DFT results

compound	space group	system	functional	result
C5H4O3	P21/c, monoclinic	at 8 GPa	r2SCAN+D4	mean electron mass 2.20 m_e
Fe4CoSn2	R-3m	at 3 GPa	PBEsol	calculated band gap 0.00 eV
Al7Pt2Eu3	R-3m, rhombohedral	-	PBE+U	lattice constant a 5.735 Å; lattice constant c 26.37 Å
BiHfSc	P4/nmm, tetragonal	-	HSE06	calculated band gap 0.00 eV
CuCNTe	P63mc	-	LDA	lowest optical phonon at the zone centre (negative if imaginary) 15.25 cm⁻¹
TlAu6La2	P-3m1, trigonal	-	HSE06	energy of formation -0.57 eV/atom
Nb2ZrC2	Immm, orthorhombic	-	r2SCAN	volume 14.2 Å³/atom
Al4InP4Sb	Imm2, orthorhombic	-	r2SCAN	longitudinal speed of sound in a polycrystal 6.314 km/s; transverse speed of sound in a polycrystal 3.537 km/s; elastic Debye temperature 412.1 K